DFT results

Formula  System  Theory  Remark  Core-level Co 2p3/2 binding-energy shift (relative to the substrate's own line) [eV]  Initial-state part of the Co 2p3/2 shift (relative to the substrate's own line) [eV]  Final-state (screening) part of the Co 2p3/2 shift (relative to the substrate's own line) [eV]
bare Co(0001)  surface Co atom (bonded to 9 Co, and to C of the adsorbate; 0.1 Å above the adsorbate-free surface's top heavy atom; one of 3 alike) beside reacted COS (split into CO (on Co) and S (on Co)), coverage 1.19 per nm²  r2SCAN ΔSCF on r2SCAN+rVV10 geometries  its lab check passed, but had no case like this; other products may be lower; about the mean of a spin-split line  -0.09  -0.13  0.04